| compound | case | theory | remark | result |
|---|---|---|---|---|
| N on O's site in amorphous InGaZnO4 (cooled at 270 K/ps) | at an O site originally bonded to Ga at 1.83 Å, Zn at 2.02 Å, In at 2.14 Å, In at 2.21 Å | HSE06 (relaxed in HSE06) | a learned potential made the glass; not checked against measurements, and a related check on crystals missed; one site in one model | reaction energy ΔE for V_O (charge 0) + ½N<sub>2</sub> → filled site (charge -1) with E<sub>F</sub> at the conduction band minimum (negative if favourable) -0.18 eV; reaction energy ΔE for V_O (charge +2) + ½N<sub>2</sub> → filled site (charge -1) with E<sub>F</sub> at the conduction band minimum (negative if favourable) -0.61 eV |
| F-for-O substitution in amorphous In-Ga oxide with 3 In to every 1 Ga | at an O site originally bonded to Ga at 1.84 Å, Ga at 1.88 Å, In at 2.18 Å | r²SCAN | a learned potential made the glass; not checked against measurements; one site in one model | reaction energy ΔE for V_O (charge 0) + ½F<sub>2</sub> → filled site (charge +1) with E<sub>F</sub> at the conduction band minimum (negative if favourable) -4.74 eV; reaction energy ΔE for V_O (charge +2) + ½F<sub>2</sub> → filled site (charge +1) with E<sub>F</sub> at the conduction band minimum (negative if favourable) -4.32 eV |
| Cl occupying the oxygen site in amorphous 10:1:1 In-Ga-Zn oxide | at an O site originally bonded to Zn at 1.97 Å, In at 2.13 Å, Ga at 2.15 Å, In at 2.21 Å | r²SCAN | a learned potential made the glass; not checked against measurements; one site in one model | reaction energy ΔE for V_O (charge +2) + ½Cl<sub>2</sub> → filled site (charge +1) with E<sub>F</sub> at the conduction band minimum (negative if favourable) -1.45 eV |
| Cl-for-O substitution in amorphous Ga-Zn oxide with 2 Ga to every 1 Zn | at an O site originally bonded to Ga at 1.84 Å, Ga at 1.88 Å, Zn at 1.96 Å | DD-PBE0 | a learned potential made the glass; not checked against measurements; one site in one model | reaction energy ΔE for V_O (charge 0) + ½Cl<sub>2</sub> → filled site (charge +1) with E<sub>F</sub> at the conduction band minimum (negative if favourable) -1.00 eV; reaction energy ΔE for V_O (charge +2) + ½Cl<sub>2</sub> → filled site (charge +1) with E<sub>F</sub> at the conduction band minimum (negative if favourable) -3.28 eV |
| F-for-O substitution in amorphous In-Zn oxide with 2 In to every 1 Zn | at an O site originally bonded to In at 2.11 Å, In at 2.14 Å, In at 2.16 Å, Zn at 2.39 Å | HISS | a learned potential made the glass; not checked against measurements; one site in one model | reaction energy ΔE for V_O (charge 0) + ½F<sub>2</sub> → filled site (charge +1) with E<sub>F</sub> at the conduction band minimum (negative if favourable) -5.78 eV; reaction energy ΔE for V_O (charge +2) + ½F<sub>2</sub> → filled site (charge +1) with E<sub>F</sub> at the conduction band minimum (negative if favourable) -4.20 eV |
| N on O's site in amorphous In-Ga oxide (In:Ga = 1:2) | mean over sites | DD-PBE0 | a learned potential made the glass; not checked against measurements, and a related check on crystals missed | reaction energy ΔE for V_O (charge 0) + ½N<sub>2</sub> → filled site (charge -1) with E<sub>F</sub> at the conduction band minimum (negative if favourable) -0.63 eV; reaction energy ΔE for V_O (charge +2) + ½N<sub>2</sub> → filled site (charge -1) with E<sub>F</sub> at the conduction band minimum (negative if favourable) -1.87 eV |
| N-for-O substitution in amorphous In-Zn oxide with 5 In to every 1 Zn | at an O site originally bonded to In at 2.06 Å, In at 2.13 Å, In at 2.24 Å | HSE06 (relaxed in HSE06) | a learned potential made the glass; not checked against measurements, and a related check on crystals missed; one site in one model | reaction energy ΔE for V_O (charge 0) + ½N<sub>2</sub> → filled site (charge -1) with E<sub>F</sub> at the conduction band minimum (negative if favourable) 1.42 eV |
| F-for-O substitution in amorphous In-Zn oxide with 1 In to every 3 Zn | at an O site originally bonded to Zn at 1.93 Å, Zn at 2.02 Å, Zn at 2.03 Å, In at 2.11 Å | HSE06 | a learned potential made the glass; not checked against measurements; one site in one model | reaction energy ΔE for V_O (charge 0) + ½F<sub>2</sub> → filled site (charge +1) with E<sub>F</sub> at the conduction band minimum (negative if favourable) -4.03 eV; reaction energy ΔE for V_O (charge +2) + ½F<sub>2</sub> → filled site (charge +1) with E<sub>F</sub> at the conduction band minimum (negative if favourable) -4.31 eV |
| F occupying the oxygen site in amorphous 1:3:6 In-Ga-Zn oxide | mean over sites | HSE06 (relaxed in HSE06) | a learned potential made the glass; not checked against measurements | reaction energy ΔE for V_O (charge 0) + ½F<sub>2</sub> → filled site (charge +1) with E<sub>F</sub> at the conduction band minimum (negative if favourable) -4.09 eV; reaction energy ΔE for V_O (charge +2) + ½F<sub>2</sub> → filled site (charge +1) with E<sub>F</sub> at the conduction band minimum (negative if favourable) -4.61 eV |
| F on O's site in amorphous In-Ga-Zn oxide (In:Ga:Zn = 4:1:1) | at an O site originally bonded to In at 2.05 Å, In at 2.18 Å, In at 2.26 Å, In at 2.46 Å | HISS | a learned potential made the glass; not checked against measurements; one site in one model | reaction energy ΔE for V_O (charge 0) + ½F<sub>2</sub> → filled site (charge +1) with E<sub>F</sub> at the conduction band minimum (negative if favourable) -5.04 eV; reaction energy ΔE for V_O (charge +2) + ½F<sub>2</sub> → filled site (charge +1) with E<sub>F</sub> at the conduction band minimum (negative if favourable) -4.77 eV |